{"formula": "Na2NiF4", "sg": "Pbam", "xc": "DFT-HSE06", "ΔHf [eV atom⁻¹]": -2.70}
{"formula": "HgZn2Te3", "sg": "Cmc21", "xc": "r2SCAN+rVV10", "ΔHf [eV atom⁻¹]": -0.40}
{"formula": "Cd4TeSe2S", "sg": "I-42m", "xc": "DFT-HSE06", "ΔHf [eV atom⁻¹]": -0.71}
{"formula": "trigonal Ge2Te3", "sg": "P-3, #147", "xc": "r2SCAN+rVV10", "ΔHf [eV atom⁻¹]": -0.03}
{"formula": "monoclinic CaNb4O8", "sg": "Cm, #8", "xc": "r2SCAN+rVV10", "ΔHf [eV atom⁻¹]": -2.92}
{"formula": "wollastonite (monocalcium silicate)", "sg": "P-1, #2", "expt.": "formation enthalpy -378.6 kcal/mol (β (wollastonite), 298 K)", "xc": "DFT-r2SCAN", "ΔHf [eV atom⁻¹]": -3.28}
{"formula": "KAgMg2F6", "sg": "P4/mmm", "xc": "DFT-r2SCAN", "ΔHf [eV atom⁻¹]": -3.17}
{"formula": "NbSn", "sg": "Pnma", "xc": "DFT-r2SCAN", "ΔHf [eV atom⁻¹]": 0.05}
{"formula": "Sr4Sn11WO16", "sg": "P1", "xc": "DFT-r2SCAN", "ΔHf [eV atom⁻¹]": -1.75}
{"formula": "Rb24La7ReSb16O48", "sg": "Cm", "xc": "DFT-r2SCAN", "ΔHf [eV atom⁻¹]": -2.04}
{"formula": "orthorhombic Fe3Ga4Sc2", "sg": "Cmc2_1, #36", "xc": "DFT-r2SCAN", "ΔHf [eV atom⁻¹]": -0.31}
{"formula": "monoclinic CePd2Sn2", "sg": "P2_1/m, #11", "xc": "DFT-r2SCAN", "ΔHf [eV atom⁻¹]": -0.80}
{"formula": "Cu2MgSnS4", "sg": "I-42m", "xc": "DFT-r2SCAN", "ΔHf [eV atom⁻¹]": -0.73}
{"formula": "tetragonal Ga2GeS", "sg": "I-42d, #122", "xc": "r2SCAN+rVV10", "ΔHf [eV atom⁻¹]": -0.37}
{"formula": "monoclinic AlIn7La24O48", "sg": "Cm, #8", "xc": "r2SCANh", "ΔHf [eV atom⁻¹]": -3.29}
{"formula": "TbPdIn", "sg": "P-62m", "xc": "DFT-r2SCAN", "ΔHf [eV atom⁻¹]": -0.92}
{"formula": "orthorhombic Ag3Ba4Mg", "sg": "Pmm2, #25", "xc": "DFT-PBEsol", "ΔHf [eV atom⁻¹]": -0.18}
{"formula": "orthorhombic AlCePd2", "sg": "Pnma, #62", "xc": "DFT-r2SCAN", "ΔHf [eV atom⁻¹]": -0.87}
{"formula": "trigonal Li3Rh4Y2", "sg": "P-3m1, #164", "xc": "DFT-r2SCAN", "ΔHf [eV atom⁻¹]": -0.39}
{"formula": "La7ErNb24O72", "sg": "P1", "xc": "DFT-r2SCAN", "ΔHf [eV atom⁻¹]": -3.12}
{"formula": "CaAuBi", "sg": "F-43m", "xc": "r2SCANh", "ΔHf [eV atom⁻¹]": -0.83}
{"formula": "Ba3In2O5F2", "sg": "I4/mmm", "xc": "DFT-r2SCAN", "ΔHf [eV atom⁻¹]": -2.79}
{"formula": "monoclinic O3SbSm3", "sg": "C2/m, #12", "xc": "r2SCAN+rVV10", "ΔHf [eV atom⁻¹]": -3.09}
{"formula": "orthorhombic Ag2SnTe3", "sg": "Imm2, #44", "xc": "r2SCAN+rVV10", "ΔHf [eV atom⁻¹]": -0.12}